Within r²SCAN, CoNi2Ga in P4/mmm (-2% biaxial strain in the (001) plane) is found to have a volume of 11.1 Å³/atom. strontium nickel oxide (SrNi3O4) in No. 65 was studied in r²SCAN, where its volume equals 13.0 Å³/atom.